monoclinic C3Ta2Zr in C2/m
functional: PBEsol
atomic volume: 11.4 Å³ per atom

TaPd12Tl3 in P4/mmm
functional: r²SCAN
computed band gap: 0.00 eV

orthorhombic CdIn2N4Sn in Pmc2_1
functional: HSE06
computed band gap: 0.65 eV

K9Al3H4F14 in P21/c
functional: r²SCAN
atomic volume: 15.4 Å³ per atom